Computed values

- BaSrBeAs2 (Cmc21): DFT-PBEsol Voigt–Reuss–Hill shear modulus 24.84 GPa, Young's modulus E in the Hill approximation 62.05 GPa, νH 0.249, longitudinal sound velocity vl (polycrystalline) 4.024 km/s, polycrystalline transverse sound velocity 2.326 km/s, elastic Debye temperature θD 253.9 K
- MoAs (P-6m2): PET-OMAD-S (machine-learned potential) average volume per atom 16 Å3/atom
- Hf3Cu2 (I4/mmm), at 4 GPa: MACE-MPA-0 (machine-learned potential) (remark: without LO-TO splitting) top zone-centre optical mode 166 cm-1
- Pb2FrF5 (I4/mmm): DFT-HSE06 lowest optical phonon frequency at Γ (imaginary shown as negative) 45.70 cm-1
- Ga4Pt2ZrHf (Amm2): r2SCAN+rVV10 DOS near EF (about ±0.2 eV) 0.346 states/eV per atom
- InGa5P6 (P3m1): DFT-r2SCAN lattice parameter a 3.893 Å, length of lattice vector c 19.32 Å, theoretical density 4.251 g/cc, mean NN distance 2.377 Å
- AlB2PAs2 (Imm2), +3.6% uniaxial strain along [010], other dimensions held: DFT-r2SCAN (remark: without LO-TO splitting) top zone-centre optical mode 642 cm-1
- Ni2Co2GeSi (P4mm), at the lattice parameters of Pd2Ni2GeSi: DFT-r2SCAN mean NN distance 2.322 Å, average of the 13 shortest interatomic distances from the Co site 2.794 Å
- FeSi2 (P4/mmm), -2% uniaxial strain along [001]: HSEsol lowest optical phonon frequency at Γ (imaginary shown as negative) 237.3 cm-1
- RuCa2N2 (I4/mmm): DFT-r2SCAN phonon-induced electrical resistivity parallel to the basal plane at 300 K 30.14 μΩ-cm, phonon-limited resistivity along the c axis at 300 K 35.29 μΩ-cm, total EPC strength λ 0.250, 300 K electron mean free path 9.713 nm
- AuTiZr2 (P4/mmm): r2SCAN+rVV10 average volume per atom 20 Å3/atom
- VZrAs (Fmmm): DFT-PBEsol DOS near EF (about ±0.4 eV) 0.627 states/eV per atom, maximum zone-centre vibrational frequency of the computational cell 311.5 cm-1
- Pb2Mn2Y (I4/mmm): DFT-r2SCAN (remark: not the ground state) net magnetic moment μ 1.6 Bohr magnetons per atom
- KGeP (R3m): PBEsol+D3(BJ) (remark: doubtful: it includes the strain energy of another functional's geometry) E_form -0.3 eV per atom
- SnSc (Cmcm): PET-OMat-S (machine-learned potential) lowest optical phonon frequency at Γ (imaginary shown as negative) 63.26 cm-1
- Ga2AlCu3O6 (C2/m): DFT-PBEsol E_form -1.6 eV per atom
- AlBN2 (Pmc21), -3.6% biaxial strain in (100), no Poisson relaxation: PET-OMat-S (machine-learned potential) ΔE vs. the undeformed cell 48.72 meV per atom, direction-averaged in-plane stress σip (positive for tension) -28.54 GPa
- SnCu2Ti (P4/mmm): DFT-HSE06 calculated band gap Eg 0.0 eV
- CdMgSSe (P63mc): DFT-HSE06 E_form -1.1 eV per atom
- MoW2TaAs4 (Amm2): DFT-HSE06 E_form -0.2 eV per atom
- Sn3PdAu4 (Pmm2): WC (remark: doubtful: it includes the strain energy of another functional's geometry) E_form -0.1 eV per atom
- InNb4SiC2 (P-6m2): DFT-PBEsol (remark: without LO-TO splitting) top zone-centre optical mode 631 cm-1
- InCdCa2 (P4/mmm): PET-OMat-S (machine-learned potential) (remark: without LO-TO splitting) top zone-centre optical mode 152 cm-1
- ThZnBr6 (C2/m): PET-MAD-S 1.6+D3(BJ) (machine-learned potential) bulk modulus 16 GPa